Computed values

Q: What does PBEsol give for the (100) surface of NbCoP (space group Pnma) (6.1 Å film)?
A: The specific surface energy is 3.0 J/m2.